Calculated properties

formula  symmetry  case  functional  remark  result  lab value
Y6TaNbO14  C2/m  -  MACE-MPA-0 (machine-learned potential)  doubtful: the cell and its end members may not have kept one structure  ΔE_mix vs. Cmcm Y₃TaO₇ and Cmcm Y₃NbO₇ -0.808 meV/atom  -
α-CsCl  -  neutral interstitial fluorine atom (Fᵢ), 32-atom supercell, Cl-rich conditions  PBEsol  -  E_f -0.57 eV  -
W₂Se₃Te  C2/m  -  rev-vdW-DF2  -  orientationally averaged effective hole mass (harmonic average) 1.056 m_0  -
Ag₆TlKSe₄  Cm  -  MACE-MPA-0 (machine-learned potential)  -  vt (polycrystal) 1.117 km/s; Debye characteristic temperature from elastic data 127.9 K  -
hexagonal ReB₂(10-10) surface  -  10.1 Å thick film  RPBE  -  DOS within ~0.2 eV of EF 0.281 states/eV per atom  -
hafnon (HfSiO₄)  -  -  HSE03  -  calculated band gap 6.80 eV  HfSiO4 (amorphous): band gap = 6.0 eV
CuBiSeO(100) surface  P4/nmm  7.9 Å thick film  PBEsol  doubtful: it includes the strain energy of another functional's geometry  surface energy per unit area 0.69 J/m²  -
Cu₂MoTi(100) surface  Pmn2₁  4.4 Å thick film  PBEsol  doubtful  electron work function 4.14 eV  -
NiTiSi₄  R-3m  cobalt-on-nickel substitution (CoNi), 1 out of 4  PBE  -  DOS within ~0.4 eV of EF 0.313 states/eV per atom  -
Ag₂TlI₃  Cmcm  tellurium-on-iodine substitution (TeI) (2-fold site), 1 out of 12  PW91  doubtful: it includes the strain energy of another functional's geometry  substitutional energy 1.72 eV  -
TaK₃Sb₂O₉  P-3m1  neutral vacancy on the antimony sublattice (VSb), 30-atom supercell  LDA  -  mean radial displacement of the defect's first coordination shell (positive outward) 0.069 angstrom; largest displacement of a host atom 0.139 angstrom  -
BiSb₃Te₆  Cm  2D form, 1-layer-thick film  LDA  -  IP 4.55 eV  -
CuAl2-type CrSb₂  -  neutral vacancy on the antimony sublattice (VSb), 24-atom supercell  PBE  -  DOS within ~0.4 eV of EF 0.744 states/eV per atom; spin polarization around the Fermi energy 14.24 %; net spin magnetisation per cell 18.31 μ_B; largest local spin magnetic moment μ_spin 2.510 μ_B  -
AuAgK₄As₂  C2/m  -  PET-MAD-S 1.6 (machine-learned potential)  -  ΔHf -0.58 eV per atom  -
Ta₂ZrC₃(10-10) surface  P-3m1  11.0 Å thick film  vdW-DF-cx  -  electron work function 4.10 eV  -
Pd4SiGe3  P21/m  -  optB86b-vdW  doubtful: it includes the strain energy of another functional's geometry  ΔHf -0.47 eV per atom  -